[r2SCAN+rVV10] orthorhombic antipolar HfO₂ (space group No. 61, Pbca) containing gadolinium on 12.5% of its cation sites and charge-balancing oxygen vacancies on 3.12% of its O sites, in-plane cell vectors of the polar phase's (001) plane scaled by -2% biaxial strain, own orientation of lowest energy, one special quasi-random Hf₂₈Gd₄O₆₂ cell: average Bader charge per Gd atom = 2.20 e, average Bader charge per Hf atom = 2.72 e, average Bader charge per O atom = -1.37 e
[r2SCAN+rVV10] polar Pca2₁ phase of Hf₀.₂₅Zr₀.₇₅O₂ with 6.25 cat.% Gd and compensating vacancies on 1.56% of O sites, cell and ions relaxed to zero stress, single Zr₂₃Hf₇Gd₂O₆₃ SQS cell: average Bader charge per Gd atom = 2.20 e, average Bader charge per Zr atom = 2.69 e, average Bader charge per Hf atom = 2.72 e, average Bader charge per O atom = -1.35 e